At the the study of adsorption in HSE06 (starting from r²SCAN's structures) level, CaIr2B2(111) surface [Fddd] shows a HSE06 adsorption energy of H of -1.22 eV, a HSE06 adsorption energy of S of -2.223 eV and a difference in adsorption energies (H minus S) at the HSE06 level of 1.00 eV.